Compound & System & Functional & Remark & Ionic polarisation (point-charge model, formal valences) [μC/cm²] \\
\hline
PbTiO$_{3}$ with the perovskite structure & (111) thin film under 0% biaxial strain, SG Cm, pseudocubic a ≤ b ≤ c & r2SCAN+rVV10 & not checked against measurements; the cell is polar, so this may be a frozen ferroelectric's response & 49.5 \\
perovskite SrTiO$_{3}$/LaScO$_{3}$ (001) superlattice & 1/1 layers, relaxed at zero stress, Pc, referred to pseudocubic axes, a ≤ b & DFT-LDA & not checked against measurements; the cell is polar, so this may be a frozen ferroelectric's response; omits the quantum motion that keeps real SrTiO3 non-polar & 17.6 \\